First-principles data

[PBEsol ΔSCF on r²SCAN+rVV10 geometries] low-cristobalite SiO₂ (101) facet terminated by single silanols at 4.9/nm², C atom (in C10H10ClHf; bonded to H, 2 C and Hf; one of 10 alike) of the adsorbed product of the step O-H* + HfCp2Cl2 → O-Hf(C5H5)2Cl* + HCl, adsorbed at a surface density of 0.61 × 10¹⁴ per cm² (remark: its lab check passed, but had no case like this; the product may have lower forms): C 1s core ionization energy (relative to the vacuum level of the surface with no adsorbate, calibrated using one experimental peak) = 290.62 eV
[RPBE ΔSCF on r²SCAN+rVV10 geometries] bare Ir(111), C atom (in C4H10NSi; bonded to 2 H, N and C; one of 2 alike) of reacted SiH3(NEt2) (split into C4H10NSi (on Ir) and 3 × H (on Ir)), coverage 0.98 per nm² (remark: its lab check passed, but had no case like this; other products may be lower; the hole is probably overscreened in this small cell; a charge-transfer final state, so the main line may lie higher): C 1s binding energy (referenced to the Fermi level, calibrated to one measured line) = 285.68 eV
[HSE06 ΔSCF on r²SCAN+rVV10 geometries] bare β-Si3N4(0001), C atom (bonded to 3 H and Si; one of 3 alike) of intact adsorbed SiMe3(NMe2), coverage 0.67 per nm² (remark: its lab check passed, but had no case like this; the surface is metastable, as it has a lower form; at best metastable, as a reacted form is lower): C 1s core ionization energy (relative to the vacuum level of the surface with no adsorbate, calibrated using one experimental peak) = 290.16 eV
[r²SCAN ΔSCF on r²SCAN+rVV10 geometries] OH-terminated m-HfO₂(1̄11) (terminal OH: 2.3 nm⁻², bridging OH: 2.3 nm⁻²), C atom (in C2F3O2; bonded to 3 F and C) of the adsorbed product of the step OH* + CF3COOH → O2CCF3* + H2O, adsorbed at a surface density of 0.76 × 10¹⁴ per cm² (remark: its lab check passed, but had no case like this; the product may have lower forms): C 1s core ionization energy (relative to the vacuum level of the surface with no adsorbate, calibrated using one experimental peak) = 297.62 eV